DFT results

MS0 predicts that TiRuP (space group P31m, no. 157) has a density of states within about 0.4 eV of the Fermi level of 0.566 states/eV per atom. r2SCAN gives Sc6IrTe2 (space group P-62m, no. 189) a density of states within about 0.4 eV of the Fermi level of 0.959 states/eV per atom. HSE06+D3(BJ) predicts that Pt4Se7Te (space group P3m1) has a density of states within about 0.4 eV of the Fermi level of 0.193 states/eV per atom. PBEsol gives Hf substituting for Zr in ZrWN2 (space group P-6m2) (1 in 8) (remark: doubtful) a density of states within about 0.4 eV of the Fermi level of 0.378 states/eV per atom. PBEsol gives Sb_Sc (q = 0) (11-fold site) in Sc6IrSb2 (space group P31m, no. 157) (calculated in a cell of 27 atoms) a density of states within about 0.4 eV of the Fermi level of 0.956 states/eV per atom. HSE06 predicts that Co substituting for Ni (next to 3 Ge) in La2Ni2GeSi (space group P-6m2) (1 in 8) has a density of states within about 0.4 eV of the Fermi level of 0.656 states/eV per atom. r2SCAN gives Ge substituting for Si (5-fold site) in SrPdSi3 (space group I4mm) (1 in 27) a density of states within about 0.4 eV of the Fermi level of 0.313 states/eV per atom. PBEsol gives IrPdGe2 (space group Pmn21, no. 31) a density of states within about 0.4 eV of the Fermi level of 0.236 states/eV per atom, a shear modulus (Hill average) of 78.86 GPa, a Young's modulus (Hill average) of 205.8 GPa, a Poisson's ratio (Hill average) of 0.305, a longitudinal speed of sound in a polycrystal of 4.866 km/s and a transverse speed of sound in a polycrystal of 2.579 km/s. r2SCAN predicts that a neutral V vacancy in V3Cr5 (space group Im-3m) (32-atom cell) has a density of states within about 0.4 eV of the Fermi level of 0.839 states/eV per atom. AM05 predicts that V_Te (q = 0) in Ca3NTe (space group Pm-3m, no. 221) (calculated in a cell of 40 atoms) has a density of states within about 0.4 eV of the Fermi level of 0.467 states/eV per atom. rVV10 predicts that Al_Sn in ZrSnS2Se2 (space group P-1, no. 2) (1 out of 4) has a density of states within about 0.4 eV of the Fermi level of 0.378 states/eV per atom. r2SCAN gives a neutral Si vacancy in Ir2PdSi2 (space group P4/mbm) (40-atom cell) a density of states within about 0.4 eV of the Fermi level of 0.368 states/eV per atom. HSE06 gives In substituting for Si in MnFe2Si (space group Fm-3m) (1 in 8) (remark: doubtful: the result may owe much to the strain of another method's geometry) a density of states within about 0.4 eV of the Fermi level of 0.438 states/eV per atom, a spin polarisation near the Fermi level of -38.21 %, a net spin moment of the cell of 65.96 μB and a largest spin moment on one atom of 3.485 μB. HISS gives Ga_Al in ZrNiCuAl (space group F-43m, no. 216) (1 out of 8) a density of states within about 0.4 eV of the Fermi level of 0.293 states/eV per atom. r2SCAN gives a neutral Al-on-Ge antisite in CaAl3Ge (space group P1) (25-atom cell) a density of states within about 0.4 eV of the Fermi level of 0.377 states/eV per atom. PBEsol predicts that Ti_Cr in CrPd3Au2 (space group P2/m, no. 10) (1 out of 4) has a density of states within about 0.4 eV of the Fermi level of 0.773 states/eV per atom, a spin polarisation near the Fermi level of 9.66 %, a net spin moment of the cell of 3.246 μB and a largest spin moment on one atom of 3.298 μB.